DFT results

Within r2SCAN, Ba2NbO(PO4)2F (space group P21, No. 4) is found to have an index of refraction (polarization at polar angle 76° from z, azimuth 180° from x) of 1.694, a refractive index for light polarized along the b axis of 1.719 and an index of refraction (polarization at polar angle 14° from z, azimuth 0° from x) of 1.730.

MgZnSe2 (space group Pmn21, No. 31) was studied in r2SCAN+rVV10 and r2SCAN, where its frequency of the strongest IR mode equals 279 cm⁻¹, its IIR of the strongest band equals 191 km/mol, its sum of IR intensities equals 915 km/mol and its highest polar longitudinal optical phonon frequency equals 338 cm⁻¹.

Within r2SCAN+rVV10, ZnSnSbP (space group I212121, No. 24) (temp. 600 K) is found to have a size of cubic forces relative to harmonic forces in per cent for classical thermal motion of 26, a percentage contribution of four-phonon processes to the scattering of heat-carrying phonons of 24 and a coherence contribution to lattice thermal conductivity in percent of 2.

Within r2SCAN, Bi7O5F11 (space group C2, No. 5) (remark: signs depend on the cell's orientation) is found to have a piezoelectric strain constant d14 of -8.7 pC/N, a piezoelectric strain constant d16 of -2.2 pC/N, a piezoelectric strain constant d21 of -0.1 pC/N, a piezoelectric strain constant d22 of -0.8 pC/N, a piezoelectric strain constant d23 of -0.5 pC/N and a piezoelectric strain constant d25 of -3.0 pC/N.